Calculated properties

HSE06@PBE run on MgH4ZnO4 [P2/m], sheet, 2 layers finished: calculated smallest direct gap = 4.548 eV
SevenNet-l3i5 (machine-learned potential) run on BaNi2As2 [C2/m] finished: volume = 20.6 Å³ per atom
PBE run on AuGaSTe [R3m] finished: lattice constant a = 4.240 Å, lattice constant c = 20.67 Å, density = 6.600 g/cm³, mean distance to the nearest neighbour = 2.432 Å, shortest distance between two atoms = 2.269 Å
SevenNet-0+D3(BJ) (machine-learned potential) run on RbBr [Immm], point defect Ca_{Rb}, under +3% of biaxial strain in the (110) plane, 1 in 16 finished: substitution energy = -0.90 eV
PBEsol run on FeB-type TiB finished: density of states within about 0.2 eV of the Fermi level = 0.497 states/eV per atom
r²SCAN run on alpha-quartz SiO2 finished: calculated band gap = 6.48 eV [experimental value: band gap = 9.0 eV (quartz, approximate)]
PBEsol run on ZrSiN2F2 [Fdd2], (0 1 0) surface plane, 7.4 Å film finished: surface energy = 0.96 J/m²
PW91 run on Hf2PtNiSn2 [R3m], (11-20) surface plane, 6.6 Å film finished: calculated band gap = 0.00 eV
PBE run on Zr3CN2 [P-1], Si substituting for C, 1 in 4 finished: density of states within about 0.4 eV of the Fermi level = 0.305 states/eV per atom
PBE+D3(BJ) run on La3Pb7 [Cmmm] finished: density of states within about 0.2 eV of the Fermi level = 0.547 states/eV per atom
PBEsol run on ordered W0.5Mo0.5O3 [P4mm] finished: lattice constant a = 5.304 Å, lattice constant c = 3.963 Å
PBE run on α-WB [I4_1/amd], (1 1 0) surface plane, 6.7 Å film finished: density of states within about 0.4 eV of the Fermi level = 0.437 states/eV per atom
PBE run on Au2InSnSb2 [R3m], neutral point defect Au_{Sn}, 24-atom cell finished: mean outward shift of the defect site's first shell of neighbours = -0.045 Å, largest shift of a host atom = 0.147 Å
r²SCAN run on Na6S5O [P31m], neutral point defect V_{S} (site 2 of 3), 36-atom cell finished: mean outward shift of the defect site's first shell of neighbours = -1.285 Å, largest shift of a host atom = 1.285 Å
MACE-MPA-0 (machine-learned potential) run on PtPdSi [I-4m2] (remark: doubtful) finished: longitudinal speed of sound in a polycrystal = 4.442 km/s, transverse speed of sound in a polycrystal = 2.045 km/s, elastic Debye temperature = 274.4 K
r2SCAN+rVV10 run on ordered TiCl1.5Br1.5, two-dimensional crystal (remark: doubtful) finished: ionization potential = 5.77 eV